r2SCAN meta-GGA gives alpha-WB(100) surface in I41/amd (7.8 Å thick film) a mean nearest-neighbour distance of 2.061 Å, a distance between the top and bottom atomic planes of the slab of 6.308 Å and a shortest interatomic contact of 1.816 Å.

HSE06 hybrid DFT predicts that a zirconium atom occupying a tantalum lattice site (12-fold site) in Ta3B2 in P4/mbm (sublattice concentration 1/24) has an energy of substitution of 1.20 eV.

SevenNet-l3i5 (machine-learned potential) predicts that a neutral arsenic-on-antimony antisite (site 1 of 2) in In2Ga2AsSb3 in Amm2 (32-atom supercell, elemental reference states) has an energy of formation of -0.32 eV.

SCAN+rVV10 gives NbPtAg3Pd in Pm (remark: doubtful: it includes the strain energy of another functional's geometry) an enthalpy of mixing ΔH_mix from the Cmmm end members NbPtPd4 and NbPtAg4 of -18.80 meV per atom.

r2SCAN meta-GGA predicts that LaGa2Al4(100) surface in Cmmm (6.3 Å thick film) has a mean nearest-neighbour distance of 2.716 Å, a distance between the top and bottom atomic planes of the slab of 4.618 Å and a shortest interatomic contact of 2.464 Å.

r2SCAN meta-GGA gives MgIrZn(110) surface in I4mm (8.9 Å thick film) a mean nearest-neighbour distance of 2.555 Å, a distance between the top and bottom atomic planes of the slab of 7.250 Å and a shortest interatomic contact of 2.461 Å.

HSE06 hybrid DFT predicts that a manganese atom occupying a bismuth lattice site in Bi2Ge3O9 in P63/m (sublattice concentration 1/4) has a calculated widest DOS gap near the Fermi level EF of 3.597 eV, a calculated E_gap (HOMO-LUMO) of 3.597 eV, a M_tot per cell of 4 μB and a largest local magnetic moment (spin contribution) of 3.358 μB.

r2SCAN meta-GGA predicts that Cd4HgSeTe4 in Imm2 has an electron effective mass m* of 0.06 m0.